DFT results

Compound, Space group, System, Method, Remark, Result
Ba3Al2S6, C2/c, -, r2SCAN+rVV10, -, highest phonon frequency 520 cm-1; highest longitudinal phonon frequency at gamma 520 cm-1; mean phonon frequency 205 cm-1; Debye temperature of the mean phonon frequency 393 K; widest phonon gap 66 cm-1; zero point energy 38.1 meV/atom
Ag2MgP2S6, C2/c, holes, r2SCAN + spin-orbit coupling, -, Seebeck coefficient at 900 K (doping 1e+18 per cm³) 785 μV/K; Seebeck coefficient at 900 K (doping 1e+19 per cm³) 586 μV/K; Seebeck coefficient at 900 K (doping 1e+20 per cm³) 389 μV/K; Seebeck coefficient at 900 K (doping 1e+21 per cm³) 197 μV/K
Ba2Sr3CaMg2Si4O16, P3m1, -, DFT-r2SCAN, has imaginary modes, most imaginary phonon frequency -136 cm-1; highest phonon frequency 1083 cm-1; highest longitudinal phonon frequency at gamma 1083 cm-1
As2Se5, Fdd2, -, r2SCAN and r2SCAN+rVV10, signs depend on the cell's orientation, electrons' part of the Pockels coefficient (r51) 2.49 pm/V; electrons' part of the Pockels coefficient (r42) -3.26 pm/V; electrons' part of the Pockels coefficient (r23) -3.23 pm/V; electrons' part of the Pockels coefficient (r13) 2.13 pm/V; electrons' part of the Pockels coefficient (r33) 1.44 pm/V
TbCrO4, I4122, -, r2SCAN+U, -, vibrational free energy (50 K) 69 meV/atom; vibrational free energy (100 K) 67 meV/atom; vibrational free energy (200 K) 57 meV/atom; vibrational free energy (298 K) 40 meV/atom; vibrational free energy (600 K) -50 meV/atom; vibrational free energy (1000 K) -223 meV/atom
Ba2Cd2As3, C2/m, holes, r2SCAN + spin-orbit coupling, "The undoped crystal's own electrons and holes change the coefficient by 10 μV/K or more up to 10¹⁹ per cm³ at 600 K and up to 10¹⁹ at 900 K, and the second set's often at heavier doping and lower temperature too. Those values, of which some even have their sign reversed, hang on the gap, and on giving electrons and holes the same relaxation time. r2SCAN usually makes a gap too narrow. HSE06 gives these bands a gap of 0.65 eV", Seebeck coefficient at 900 K (doping 1e+18 per cm³) -9 μV/K; Seebeck coefficient at 900 K (doping 1e+19 per cm³) 115 μV/K; Seebeck coefficient at 900 K (doping 1e+20 per cm³) 180 μV/K; Seebeck coefficient at 900 K (doping 1e+21 per cm³) 32 μV/K
Na2Pd(SeO4)2, P-1, p-type conduction, r2SCAN + spin-orbit coupling, "The holes are so heavy that they may hop rather than move in bands, which the calculation assumes", Seebeck coefficient at 900 K (doping 1e+18 per cm³) 826 μV/K; Seebeck coefficient at 900 K (doping 1e+19 per cm³) 627 μV/K; Seebeck coefficient at 900 K (doping 1e+20 per cm³) 428 μV/K; Seebeck coefficient at 900 K (doping 1e+21 per cm³) 227 μV/K
maleevite (BaSi2B2O8), -, -, DFT-r2SCAN, -, rms displacement along one axis at 298 K (Ba) 0.083 Å; rms displacement along one axis at 298 K (Si) 0.060 Å; rms displacement along one axis at 298 K (B) 0.069 Å; rms displacement along one axis at 298 K (O) 0.083 Å